{"formula": "reaction RuCp2* → Ru(Cp)* + (Cp)* on Ru(0001) precovered with 7.5 NH per nm²", "case": "periodic surface cell of 1.59 square nanometres", "xc": "optB88-vdW//rev-vdW-DF2", "remark": "the same calculation in rev-vdW-DF2 missed its lab check on clean surfaces' barriers; the barrier may be too high, as the path starts above the reactants' lowest state; DFT didn't follow the whole path; it binds differently on the clean surface; the clean surface's value is doubtful", "energy of the transition state less that on the clean surface, both relative to the gas [eV]": 0.73}